Computed values

Calculations on Co$_3$PdGeSi$_3$ in Pm, monoclinic with rev-vdW-DF2 yield a DOS near E$_F$ (about ±0.2 eV) of 0.362 states/eV per atom.
Calculations on TiLuSO$_6$ in P312, trigonal with PBEsol yield a DOS near E$_F$ (about ±0.2 eV) of 0.472 states/eV per atom.
Calculations on NiCoFe in I4mm, tetragonal with revTPSS yield a DOS near E$_F$ (about ±0.2 eV) of 1.036 states/eV per atom, an average v$_F$ of 2.185 10⁵ m/s, a degree of spin polarisation around E$_F$ of -72.29 % and a largest atomic spin magnetic moment of 2.714 μB.
With PBEsol, we obtain for MoTaHfC$_3$ in P3m1, trigonal ([1-100], [11-20] shear strain component = +3%) a DOS near E$_F$ (about ±0.2 eV) of 0.393 states/eV per atom, an E(ε) − E(0) of 6.289 meV atom⁻¹ and a σ$_{shear}$ of 6.125 GPa.
Calculations on SnNbS$_4$ in C2/m, monoclinic (+2.4% (100) biaxial strain, out-of-plane dimension fixed) with PBE+D3(BJ) yield a DOS near E$_F$ (about ±0.2 eV) of 0.401 states/eV per atom, an E(ε) − E(0) of 10.24 meV atom⁻¹ and a mean in-plane normal stress in the tension-positive convention of 3.241 GPa.
Calculations on Ru7Co in Im-3m (on the lattice of Fe7Co) with PBEsol yield a DOS near E$_F$ (about ±0.2 eV) of 1.403 states/eV per atom, a degree of spin polarisation around E$_F$ of -1.79 % and a largest atomic spin magnetic moment of 0.804 μB.
Calculations on TaNbP2 in Pmm2 (+1% uniaxial strain along [100]) with PBEsol yield a DOS near E$_F$ (about ±0.2 eV) of 0.185 states/eV per atom, an E(ε) − E(0) of 0.966 meV atom⁻¹ and an axial stress under uniaxial loading (tensile positive) of 2.182 GPa.
With PBEsol, we obtain for YCoGe5 in P4/mmm a DOS near E$_F$ (about ±0.2 eV) of 0.590 states/eV per atom.
Calculations on ordered PbTe$_{0.5}$S$_{0.5}$ in P4/mmm, tetragonal with r2SCAN (remark: doubtful) yield a DOS near E$_F$ (about ±0.2 eV) of 0.311 states/eV per atom and an average v$_F$ of 6.820 10⁵ m/s.
With RPBE, we obtain for a freestanding sheet of HfTaS2Se2 a DOS near E$_F$ (about ±0.2 eV) of 0.351 states/eV per atom.
Calculations on Ga$_2$BaH$_2$ in P-3m1, trigonal with WC yield a DOS near E$_F$ (about ±0.2 eV) of 0.062 states/eV per atom.
With revPBE, we obtain for FeNbB in P-62m, hexagonal a DOS near E$_F$ (about ±0.2 eV) of 0.664 states/eV per atom and a degree of spin polarisation around E$_F$ of 0.88 %.
Calculations on ZnPdMg$_4$ in C2/m, monoclinic (-0.5% axial strain in the [010] direction) with PBE yield a DOS near E$_F$ (about ±0.2 eV) of 0.283 states/eV per atom.
With RPBE, we obtain for RuPt$_5$Ge$_2$Si in Pm, monoclinic (+2% (100) biaxial strain, out-of-plane dimension fixed) a DOS near E$_F$ (about ±0.2 eV) of 0.519 states/eV per atom.
With PBEsol, we obtain for ordered Si$_{0.125}$Ge$_{0.875}$ in Cm, monoclinic a DOS near E$_F$ (about ±0.2 eV) of 0.021 states/eV per atom.
Calculations on CrZrHfN$_3$ in Imm2, orthorhombic (at 4 gigapascals) with PBE (remark: doubtful) yield a DOS near E$_F$ (about ±0.2 eV) of 0.419 states/eV per atom.
With LDA, we obtain for MoTi$_3$N$_4$ in Cmmm, orthorhombic a DOS near E$_F$ (about ±0.2 eV) of 0.431 states/eV per atom.
With WC, we obtain for NbHfSr$_2$O$_6$ in P4/mmm, tetragonal (at 6 gigapascals) a DOS near E$_F$ (about ±0.2 eV) of 0.209 states/eV per atom.
With PBE, we obtain for Ag$_2$Sr in Imma, orthorhombic ((001) biaxial strain, ε = +3%) a DOS near E$_F$ (about ±0.2 eV) of 0.395 states/eV per atom and a mean in-plane normal stress in the tension-positive convention of 1.464 GPa.
With r2SCAN, we obtain for chromium monoboride (CrB) in Cmcm, orthorhombic (under uniaxial strain of +2% in the [010] direction, other dimensions fixed) a DOS near E$_F$ (about ±0.2 eV) of 0.622 states/eV per atom, an average v$_F$ of 3.536 10⁵ m/s, an E(ε) − E(0) of 6.388 meV atom⁻¹ and an axial stress under uniaxial loading (tensile positive) of 11.88 GPa.
With rev-vdW-DF2, we obtain for CrSeTe in P3m1, trigonal ([0001], [11-20] shear strain component = +1.5%) a DOS near E$_F$ (about ±0.2 eV) of 0.526 states/eV per atom, an average v$_F$ of 4.312 10⁵ m/s, a degree of spin polarisation around E$_F$ of 55.47 %, a largest atomic spin magnetic moment of 2.581 μB, an E(ε) − E(0) of 0.289 meV atom⁻¹ and a σ$_{shear}$ of 0.267 GPa.
With r2SCAN, we obtain for CoNiN$_2$Cl$_2$ in Amm2, orthorhombic (remark: not the ground state) a DOS near E$_F$ (about ±0.2 eV) of 0.508 states/eV per atom, a degree of spin polarisation around E$_F$ of -2.76 % and a largest atomic spin magnetic moment of 1.560 μB.
Calculations on Zr3P2S3 in P-62m (-0.5% uniaxial strain along [0001]) with PBEsol yield a DOS near E$_F$ (about ±0.2 eV) of 0.201 states/eV per atom, an E(ε) − E(0) of 0.269 meV atom⁻¹ and an axial stress under uniaxial loading (tensile positive) of -0.683 GPa.
With PBE, we obtain for a 2D sheet of ordered SnS$_{1.5}$Te$_{0.5}$ (with the lattice vectors of W$_2$S$_3$Te) (remark: doubtful: the cells may differ in a second way, such as a distortion that only some of them made, so their differences needn't come from the stated change) a DOS near E$_F$ (about ±0.2 eV) of 0.358 states/eV per atom.
With PBEsol, we obtain for Ga$_2$Ni$_3$Ti$_3$B in Amm2, orthorhombic (+2% (001) biaxial strain, out-of-plane dimension fixed) a DOS near E$_F$ (about ±0.2 eV) of 0.797 states/eV per atom, an E(ε) − E(0) of 9.105 meV atom⁻¹ and a mean in-plane normal stress in the tension-positive convention of 5.576 GPa.
With LDA, we obtain for LuIn2Bi2As in P-6m2 (at 1 GPa) a DOS near E$_F$ (about ±0.2 eV) of 0.066 states/eV per atom.
Calculations on Cd$_2$AgAu in Fm-3m, cubic with LAK yield a DOS near E$_F$ (about ±0.2 eV) of 0.245 states/eV per atom and an average v$_F$ of 14.85 10⁵ m/s.
With r2SCAN, we obtain for Na3ScAs2 in Cmmm (at 4 GPa) a DOS near E$_F$ (about ±0.2 eV) of 0.279 states/eV per atom.
Calculations on Al$_4$CuRh in P4/mmm, tetragonal with revPBE yield a DOS near E$_F$ (about ±0.2 eV) of 0.464 states/eV per atom.
With r²SCAN+D3(BJ), we obtain for distrontium nitride (Sr$_2$N) in R-3m, rhombohedral (with the lattice vectors of Ca$_2$N) a DOS near E$_F$ (about ±0.2 eV) of 0.353 states/eV per atom and an average v$_F$ of 4.224 10⁵ m/s.
Calculations on TlAuO$_2$ in R-3m, rhombohedral with r²SCAN+rVV10 yield a DOS near E$_F$ (about ±0.2 eV) of 0.276 states/eV per atom and an average v$_F$ of 3.324 10⁵ m/s.
With r2SCAN, we obtain for Fe2Ni in P-3m1 a DOS near E$_F$ (about ±0.2 eV) of 0.910 states/eV per atom, an average v$_F$ of 3.230 10⁵ m/s, a degree of spin polarisation around E$_F$ of -71.04 %, a largest atomic spin magnetic moment of 2.851 μB and a total energy with respect to the I4/mmm structure of 73.92 meV atom⁻¹.